Simulation summary

Task: estimate the r2SCAN result for MoP (P$\bar{6}$m2, No. 187) (WC structure, sheared on the (0001) plane in the [2$\bar{1}$$\bar{1}$0] direction, all other stresses zero).
Answer: distance between the Mo-P neighbours that the load stretches most (at 0% shear strain) 2.453 Å, distance between the Mo-P neighbours that the load stretches most (at 1.4% shear strain) 2.469 Å, distance between the Mo-P neighbours that the load stretches most (at 3.5% shear strain) 2.493 Å, distance between the Mo-P neighbours that the load stretches most (at 7% shear strain) 2.536 Å, distance between the Mo-P neighbours that the load stretches most (at 10.5% shear strain) 2.583 Å and distance between the Mo-P neighbours that the load stretches most (at 14% shear strain) 2.635 Å